When LuNiOsSi2 [I-4m2] is calculated with r²SCAN, the Re ε_r at 633 nm wavelength is -4.7 and the optical dielectric constant (imaginary part, 633 nm) is 21.

We ran r²SCAN+rVV10 on C7H4O3Pb [P2_1/c] and found that its mean Bader atomic volume of lead is 25.7 Å^3, its mean Bader atomic volume of hydrogen is 6.9 Å^3, its mean Bader atomic volume of carbon is 9.6 Å^3 and its mean Bader atomic volume of oxygen is 14.5 Å^3.